Crystal, Symmetry, Theory, Electron effective mass [m_0]
MgCd3S2Se2, R3m, DFT-PBEsol, 0.11